Calculations on a slab model of the orthorhombic Pca21 HfO₂ (011) surface (free-standing, 8 cation layers) (ε_biaxial = -3%, 1 OH⁻(ads) on P+ and 1 H⁺(ads) on P− per cell of area 35 Å², polar axis ∥ [001]) with HSE06 on r2SCAN+rVV10 geometries (remark: not checked against measurements; it may have no barrier to the lower form; only metastable) yield a surface energy σ (mean of both faces, relative to the equally strained crystal and free H2O at 0 K) of 1.1 J/m², an energy relative to the bulk monoclinic (P21/c) phase without strain and free H2O at 0 K of 449.2 meV per cation and a ΔE_rxn per pair of charges added to the faces (clean-slab reference, H₂O consumed, exothermic if negative) of -4.215 eV.
With one-shot HSE06 on r2SCAN+rVV10 orbitals and geometries, we obtain for a slab model of the orthorhombic Pca21 Hf₀.₅Zr₀.₅O₂ (010) surface (free-standing, 4 cation layers) (polar axis c, Hf and Zr in alternate planes, in-plane lattice relaxed, with areas as cut, bare) (remark: not checked against measurements) a surface energy σ (mean of both faces) of 1.8 J/m², an energy with respect to the bulk monoclinic (P21/c) phase of 804.0 meV per cation and a bulk energy of the parent phase with respect to monoclinic P21/c bulk of 66.1 meV per cation.